DFT results

Compound	Space group	Functional	Remark	Formation energy [eV per atom]	experiment
CaGdSeS	P4mm	SevenNet-0 (machine-learned potential)	not the ground state	-2.0	-
MoIr2	P6/mmm	HSE06	doubtful: it includes the strain energy of another functional's geometry	-0.1	-
Ta-Rh-Al compound TaRhAl₅	P4/mmm	LDA	-	-0.4	-
Lu-Au-Cu compound Lu₂AuCu	Pmc2₁	r²SCAN	-	-0.6	-
Ni-Cu-Ag compound Ni₄Cu₃Ag₂	Imm2	GGA-PBEsol	-	0.1	-
Sc-Cr-Ir compound ScCrIr₆	P4/mmm	GGA-PBEsol	-	-0.4	-
Ru-Ni compound Ru₇Ni	Pmmm	r²SCAN	doubtful: it includes the strain energy of another functional's geometry	0.1	-
Y-Pd-Al compound Y₃Pd₂Al₇	R3̄m	r²SCAN	-	-0.8	-
NaCu2LaP2	P-3m1	PET-OMAD-S (machine-learned potential)	-	-0.7	-
Ga₂Al₄P₃As₃	P3m1	GAM	-	0.0	-
Mg-Ga-Al compound MgGa₆Al	P4/mmm	HSE06	-	0.0	-
silver germanide Ag₂Ge₃	P6₃/mmc	GAM	doubtful: it includes the strain energy of another functional's geometry	0.5	-
FeCoCl₃I	P1	optB88-vdW	doubtful: it includes the strain energy of another functional's geometry	-0.7	-
palladium telluride PdTe	P6₃mc	r²SCAN	-	-0.2	PdTe (kotulskite, P63/mmc): formation enthalpy -37.7 kJ/mol (298.15 K)
Mg₄Sb₂S	I4/mmm	PET-MAD-S 1.6 (machine-learned potential)	-	-0.6	-
Sc₂GeS₄	Fd3̄m	SevenNet-0 (machine-learned potential)	-	-1.4	-
AgAuGa2Se4	Ama2	optPBE-vdW	doubtful: it includes the strain energy of another functional's geometry	-0.3	-
Er-Pt-Zn compound ErPt₂Zn₃	P6/mmm	GGA-PBEsol	doubtful: the run may have ended in a false, metastable or unconverged electronic or spin state	-0.6	-
silver zinc tin sulfide Ag₂ZnSnS₄	P4̄2c	GGA-PBEsol	-	-0.4	-
Mn-Ni-Cu compound MnNi₈Cu₂	C2/m	HSE06	doubtful: it includes the strain energy of another functional's geometry	-0.1	-
Ir-Ni-Ag-Pt compound IrNiAg₃Pt₂	Cm	SevenNet-l3i5 (machine-learned potential)	-	0.2	-
Sr-Pt-Pb compound SrPtPb	P6₃/mmc	HSE06	doubtful: it includes the strain energy of another functional's geometry	-0.7	-
Fe-Co-Ni compound FeCo₃Ni₄	Immm	MS-B86bl	doubtful: it includes the strain energy of another functional's geometry	0.0	-
PbHg2ZnSe4	Pm	SevenNet-l3i5 (machine-learned potential)	-	-0.4	-